DFT results

According to DFT (PBEsol), trigonal ZrNb<sub>2</sub>C<sub>3</sub> [P-3m1, No. 164] has an electron-phonon resistivity at 300 K of 22 uOhm cm.